| Crystal | Space group | System | Method | Result |
|---|---|---|---|---|
| TiGeCSi | P3m1 | neutral Ge interstitial, 36-atom cell | PBEsol | displacement d$_{max}$ of the most displaced host atom 3.212 Å |
| SnMg$_{2}$SiO$_{6}$ | R3 | - | rigid-ion Morse (force field) | volume per atom 10 Å3/atom |